Computed values

* alpha′-gallium(III) sulfide (Cc), cadmium substituting for gallium (Cd_Ga) (site 2 of 2), substituted fraction x = 1/12: r2SCAN+rVV10 (remark: doubtful) net spin magnetisation per cell 0.333 μB, max. atomic spin moment m_s 0.085 μB